Computed values

Crystal; Symmetry; System; Theory; Result
trigonal Ca₂MnO₃; P-3m1; double counting: following, kelvin: 600; PBEsol+DMFT at 600 K; "relative DMFT spectral weight of the magnetic ions at the poorer gap edge (taken as 0 for no gap or a gap set by a wide band) 13 %; mean persistent Mn moment (DMFT) 4.9 μB"
hexagonal SrNi₅; P6/mmm; u: 8.5, double counting: fixed, kelvin: 600; PBEsol+DMFT at 600 K with U = 8.5 eV and a fixed double counting; relative DMFT spectral weight of the magnetic ions at the poorer gap edge (taken as 0 for no gap or a gap set by a wide band) 0.0 %
ThCr2Si2-type BaCo₂As₂; -; double counting: fixed, kelvin: 600; PBEsol+DMFT at 600 K with a fixed double counting; relative DMFT spectral weight of the magnetic ions at the poorer gap edge (taken as 0 for no gap or a gap set by a wide band) 0.0 %
cubic LaCu₃Ni₄O₁₂; Im-3; double counting: following, kelvin: 600; PBEsol+DMFT at 600 K; relative DMFT spectral weight of the magnetic ions at the poorer gap edge (taken as 0 for no gap or a gap set by a wide band) 0.0 %